Calculations on GeSiCSn (P3m1, No. 156) with DFT (PBEsol) yield an electronic DOS in a window of about ±0.4 eV centered on the Fermi energy of 0.092 states/eV per atom.

Calculations on NiPtCo (P3m1, No. 156) with DFT (PBE) yield an electronic DOS in a window of about ±0.4 eV centered on the Fermi energy of 1.150 states/eV per atom, a near-E_F spin polarization of -63.33 % and a maximum local spin moment of 1.831 μB.

With r2SCAN meta-GGA, we obtain for Co₂PtIrSi₄ (Pm, No. 6) (1:1 superlattice) an electronic DOS in a window of about ±0.4 eV centered on the Fermi energy of 0.286 states/eV per atom.

With SCAN, we obtain for GaRe₃ (I4/mmm, No. 139) an electronic DOS in a window of about ±0.4 eV centered on the Fermi energy of 0.904 states/eV per atom.

With r2SCAN meta-GGA, we obtain for Cu₂NiIr (P3m1, No. 156) an electronic DOS in a window of about ±0.4 eV centered on the Fermi energy of 0.736 states/eV per atom, a near-E_F spin polarization of -21.83 % and a maximum local spin moment of 0.758 μB.

Calculations on LiAg (R-3m) (1 + 1 superlattice) with DFT (PBEsol) yield an electronic DOS in a window of about ±0.4 eV centered on the Fermi energy of 0.323 states/eV per atom, a Drude plasma energy ħω_p averaged over directions of 7.782 eV, a basal-plane Drude plasma energy ħω_p of 8.291 eV, a Drude ħω_p (c-axis component) of 6.646 eV, a mean ρ_0 × λ over crystal directions of 8.815 10⁻¹⁶ Ω m² and an in-plane ρ_0 × λ (⊥ c) of 7.991 10⁻¹⁶ Ω m².

Calculations on NiCoGeSi (Pmm2, No. 25) with DFT (PBE) yield an electronic DOS in a window of about ±0.4 eV centered on the Fermi energy of 0.478 states/eV per atom.

Calculations on MoTa₂ (Fmmm, No. 69) with DFT (PBE) yield an electronic DOS in a window of about ±0.4 eV centered on the Fermi energy of 0.907 states/eV per atom.